Q: What does PET-OMAD-S+D3(BJ) (machine-learned potential) give for monoclinic HfMoO5 [Pm, #6] (-1.5% [100] uniaxial strain)?
A: The strain-induced change in total energy is 1.343 meV per atom and the σ (uniaxial, tension positive) is -2.256 GPa.

Task: estimate the GGA-PBEsol result for a sheet of BiCl3 (-1.2% biaxial strain in its plane).
Answer: strain-induced change in total energy 1.143 meV per atom and mean in-plane stress (σxx + σyy)/2 (negative in compression) -0.216 N/m

Q: What does GGA-PBE give for monoclinic Mg3CdZn4O8 [Pm, #6] (ε_biax = +3% in the (001) plane)?
A: The strain-induced change in total energy is 11.78 meV per atom and the avg. in-plane stress (+ = tension) is 4.702 GPa.

Q: What does GGA-PBEsol give for Li8WO6 [R-3] (+3% biaxial strain in the (0001) plane, other dimensions held)?
A: The strain-induced change in total energy is 10.62 meV per atom and the avg. in-plane stress (+ = tension) is 6.763 GPa.